Computed values

clean Cu(111) surface, reaction Hf(NEtMe)4 → C12H31HfN4* + H* (by C-H scission; Hf(NEtMe)4 = tetrakis(ethylmethylamido)hafnium) at a full inhibitor layer of acetylacetone (enol) (bound by Hacac → C5H7O2* + ½ H2; 2.7 per nm²), lateral cell area 1.48 nm², under 10 Pa of gas; transition-state theory on rev-vdW-DF2//r2SCAN+rVV10 (remark: not checked against measurements; a product has no bond to the surface, and might desorb; assumes that the H is carried off; the inhibitors move aside, over an unknown barrier; with estimated vibrations); log10 of the net rate per site in s⁻¹ at 150 °C, ignoring competing reactions: -11.1; log10 of the net rate per site in s⁻¹ at 250 °C, ignoring competing reactions: -9.8; log10 of the net rate per site in s⁻¹ at 350 °C, ignoring competing reactions: -8.9
TiN(100) (clean surface), reaction [C5HF6O2]* + Ru(tmm)(CO)3 → [C5HF6O2]Ru(tmm)(CO)2* + CO (Ru(tmm)(CO)3 = tricarbonyl(trimethylenemethane)ruthenium) at a full inhibitor layer of hexafluoroacetylacetone (enol) (bound by Hhfac → C5HO2F6* + ½ H2; 2.8 per nm²), lateral cell area 1.78 nm², under 10 Pa of gas; transition-state theory on rev-vdW-DF2//r2SCAN+rVV10 (remark: not checked against measurements; from a constrained structure, not a true saddle; its electronic state is in doubt; the final products' energy is unknown; with estimated vibrations); log10 of the net rate per site in s⁻¹ at 150 °C, ignoring competing reactions: -71.5; log10 of the net rate per site in s⁻¹ at 250 °C, ignoring competing reactions: -58.3; log10 of the net rate per site in s⁻¹ at 350 °C, ignoring competing reactions: -49.3
methyl-terminated amorphous SiO₂ with residual OH (2.8 Si-CH₃ and 1.4 OH per nm²), a model of SiOCH, reaction O-H* + Ru(EtCp)2 → O-Ru(EtCp)* + EtCpH (Ru(EtCp)2 = bis(ethylcyclopentadienyl)ruthenium) at a full inhibitor layer of (diethylamino)trimethylsilane (bound by SiMe3(NEt2) + H* → SiC3H9* + C4H11N; 0.7 per nm²), lateral cell area 1.45 nm², under 10 Pa of gas; transition-state theory on r2SCAN+rVV10 (remark: not checked against measurements; one patch of a glass that a learned potential made; the slab may have a lower form; with estimated vibrations); log10 of the net rate per site in s⁻¹ at 150 °C, ignoring competing reactions: -23.8; log10 of the net rate per site in s⁻¹ at 250 °C, ignoring competing reactions: -18.5; log10 of the net rate per site in s⁻¹ at 350 °C, ignoring competing reactions: -15.4
clean Ru(0001) surface, reaction [C6H17N2Si]* + Ru(PhEt)(Et-chd) → [C6H17N2Si]Ru(PhEt)* + Et-chd (Ru(PhEt)(Et-chd) = (1-ethyl-1,4-cyclohexadiene)(ethylbenzene)ruthenium) at a full inhibitor layer of bis(dimethylamino)dimethylsilane (bound by SiMe2(NMe2)2 → SiC6H17N2* + ½ H2; 1.9 per nm²), lateral cell area 1.57 nm², under 10 Pa of gas; transition-state theory on r2SCAN+rVV10 (remark: not checked against measurements; from a constrained structure, not a true saddle; the separated products may be too high; with estimated vibrations); log10 of the net rate per site in s⁻¹ at 150 °C, ignoring competing reactions: -25.4; log10 of the net rate per site in s⁻¹ at 250 °C, ignoring competing reactions: -20.6; log10 of the net rate per site in s⁻¹ at 350 °C, ignoring competing reactions: -17.3
a-Al₂O₃ with an OH site density of 7.2 sites/nm², reaction O-H* + SiH3Me → O-SiH2Me* + H2 (SiH3Me = methylsilane), lateral cell area 1.11 nm², under 10 Pa of gas; transition-state theory on ωB97M-V//r2SCAN+rVV10 (remark: r2SCAN+rVV10 missed its lab check on sticking probabilities; a higher saddle may lie on the way; includes a surface proton's move; one patch of a glass that a learned potential made; other bonds change too; the slab has a lower form); log10 of the net rate per site in s⁻¹ at 150 °C, ignoring competing reactions: -5.3; log10 of the net rate per site in s⁻¹ at 250 °C, ignoring competing reactions: -4.4; log10 of the net rate per site in s⁻¹ at 350 °C, ignoring competing reactions: -3.9; log10 of the net rate per site in s⁻¹ at 450 °C, ignoring competing reactions: -3.4
β-Si3N4(0001) with 6.0 OH and 6.0 NH per nm², reaction O-H* + Hf(NMe2)4 → O-Hf(NMe2)3* + HNMe2 (Hf(NMe2)4 = tetrakis(dimethylamido)hafnium) at a full inhibitor layer of (dimethylamino)trimethylsilane (bound by SiMe3(NMe2) + H* → SiC3H9* + C2H7N; 2.0 per nm²), 1.50 nm² cell, gas at 10 Pa; transition-state theory on ωB97M-V//r2SCAN+rVV10 (remark: not checked against measurements; from a constrained structure, not a true saddle; the slab has a lower form; with estimated vibrations); log10 of the net rate per site in s⁻¹ at 150 °C, ignoring competing reactions: -8.4; log10 of the net rate per site in s⁻¹ at 250 °C, ignoring competing reactions: -7.3; log10 of the net rate per site in s⁻¹ at 350 °C, ignoring competing reactions: -6.6
Cu₂O(100) slab with 5.6 bridge-bonded OH per nm² (native Cu oxide model), reaction Ti(NMe2)4 → Ti(NMe2)3* + NMe2* (with further changes of bonds; Ti(NMe2)4 = tetrakis(dimethylamido)titanium), lateral cell area 1.43 nm², under 10 Pa of gas; transition-state theory on r2SCAN+rVV10 (remark: this method missed its lab check on sticking probabilities; other bonds change too; the product can fall back, so it assumes a further step that takes 1 s; with estimated vibrations); log10 of the net rate per site in s⁻¹ at 150 °C, ignoring competing reactions: 2.1; log10 of the net rate per site in s⁻¹ at 250 °C, ignoring competing reactions: 0.8; log10 of the net rate per site in s⁻¹ at 350 °C, ignoring competing reactions: -0.9; log10 of the net rate per site in s⁻¹ at 450 °C, ignoring competing reactions: -3.1
a-HfO₂ with an OH site density of 6.7 sites/nm², reaction O-[C5H13O2Si]* + HfCp(NMe2)3 → O-Hf(C5H5)(NMe2)2* + [C5H13O2Si]NMe2* (HfCp(NMe2)3 = (cyclopentadienyl)tris(dimethylamido)hafnium) at a full inhibitor layer of trimethoxy(propyl)silane (bound by Si(nPr)(OMe)3 + H* → SiC5H13O2* + CH4O; 2.5 per nm²), less one molecule per cell,, lateral cell area 1.19 nm², under 10 Pa of gas; transition-state theory on rev-vdW-DF2//r2SCAN+rVV10 (remark: not checked against measurements; a by-product's leaving isn't counted; a higher saddle may lie on the way; an unconfirmed saddle; one patch of a glass that a learned potential made; other bonds change too; the product can fall back, so it assumes a further step that takes 1 s; with estimated vibrations); log10 of the net rate per site in s⁻¹ at 150 °C, ignoring competing reactions: -20.9; log10 of the net rate per site in s⁻¹ at 250 °C, ignoring competing reactions: -20.0; log10 of the net rate per site in s⁻¹ at 350 °C, ignoring competing reactions: -19.7
clean W(110) surface, reaction AlEt3 → C6H14Al* + H* (by C-H scission; AlEt3 = triethylaluminium), lateral cell area 1.13 nm², under 10 Pa of gas; transition-state theory on optB88-vdW//r2SCAN+rVV10 (remark: r2SCAN+rVV10 missed its lab check on sticking probabilities; a lower path may exist; a lower, reacted state exists; with estimated vibrations); log10 of the net rate per site in s⁻¹ at 150 °C, ignoring competing reactions: 4.4; log10 of the net rate per site in s⁻¹ at 250 °C, ignoring competing reactions: 4.3; log10 of the net rate per site in s⁻¹ at 350 °C, ignoring competing reactions: 4.3; log10 of the net rate per site in s⁻¹ at 450 °C, ignoring competing reactions: 4.3